First-principles data

At the DFT (PBEsol) level, S at the Σ5 (310)[001] symmetric tilt grain boundary in bcc Mo (1.27 solute atoms per nm²) (remark: the same calculation in r2SCAN missed its lab check) shows a most negative segregation energy among the sites, from the most stable site in bulk Mo (negative = attractive) of -2.05 eV.